DFT results

Task: estimate the LDA result for BiAsO4 [I41/a] (-1.5% biaxial strain in the (110) plane, other dimensions held).
Answer: elastic strain energy 5.975 meV atom⁻¹ and mean in-plane stress σ∥ (positive = tensile) -5.319 GPa

Q: What does r2SCAN give for rhombohedral ordered HgSe0.5Te0.5 [R3m] (+4.5% (11-20) biaxial strain)?
A: The elastic strain energy is 27.23 meV atom⁻¹ and the mean in-plane stress σ∥ (positive = tensile) is 2.951 GPa.

Task: estimate the r2SCAN result for rhombohedral scandium gallium aluminum nitride (Sc3GaAlN5) [R3m] (+3% uniaxial deformation along [0001]).
Answer: elastic strain energy 10.07 meV atom⁻¹ and longitudinal stress in uniaxial tension (+) or compression (−) 8.334 GPa

Task: estimate the PET-OMAD-S (machine-learned potential) result for Lu10CuAu [I4/mmm] (+1.2% uniaxial strain along [001]).
Answer: elastic strain energy 0.436 meV atom⁻¹ and longitudinal stress in uniaxial tension (+) or compression (−) 0.482 GPa

Q: What does PBEsol give for tetragonal MgZn4SSe4 [I-4m2] (ε = +2% along [001], all other strain components zero)?
A: The elastic strain energy is 2.383 meV atom⁻¹ and the longitudinal stress in uniaxial tension (+) or compression (−) is 1.694 GPa.

Task: estimate the LDA result for monoclinic Li2PbGeS3Se [Cm] (-1% (010) biaxial strain).
Answer: elastic strain energy 1.095 meV atom⁻¹ and mean in-plane stress σ∥ (positive = tensile) -0.865 GPa

Q: What does PET-OMAD-S (machine-learned potential) give for tetragonal lithium oxide (Li2O) [P42/mnm] (+1% (001) biaxial strain)?
A: The elastic strain energy is 0.768 meV atom⁻¹ and the mean in-plane stress σ∥ (positive = tensile) is 1.301 GPa.

Task: estimate the r2SCAN-L result for tetragonal strontium aluminum telluride (SrAl2Te4) [I422] (-2.25% (001) biaxial strain).
Answer: elastic strain energy 6.092 meV atom⁻¹ and mean in-plane stress σ∥ (positive = tensile) -1.250 GPa